First-principles data

## [Hf(C6H8N3O2)(OH)3(H2O)] in aqueous solution, capped octahedral, singlet, ligand bound by 1 amine N, 1 carboxyl O and 1 ring N, protonated at ring N; ligand, in any protonation state: L-histidinate
B3LYP-D4/C-PCM with 12 explicit outer waters results
number of hydrogen bonds accepted from the outer waters: 7